Calculated properties

Compound & Symmetry & Case & expt. & Functional & Calculated band gap [eV] \\
\hline
SnGe$_3$Se$_8$ & P$\bar{4}$, no. 81 & - & - & DFT-HSE06 & 2.31 \\
face-centered cubic Pd & - & (110) in-plane biaxial strain of +1.6% & unstrained Pd (Fm-3m): band gap = 0 eV (a metal, no gap) & LAK & 0.00 \\